DFT results

crystal, symmetry, case, method, remark, defect formation energy [eV]
CsNa2H2F, "Immm, #71", "neutral Na vacancy (V(Na)), 30-atom simulation cell, with respect to the elemental phases", LDA, doubtful: it includes the strain energy of another functional's geometry, 2.21